The (100) face of SrSnP (P4/nmm) (6.5 Å thick layer) was studied in PBEsol, where its E_vac − EF equals 3.35 eV.
TaCrN2 (P-6m2) was studied in MS2, where its N(E) within ~0.4 eV of EF equals 0.459 states/eV per atom, its degree of spin polarisation around EF equals 76.80 % and its maximum spin magnetic moment on a single atom equals 0.984 μB.
Within PBEsol, AlP (R-3m) is found to have a volume per atom of 21.0 Å³/atom.
A nanosheet of SnSSe (P3m1) (1 ML) was studied in r²SCAN+D3(BJ) (remark: doubtful), where its ionization potential equals 6.31 eV.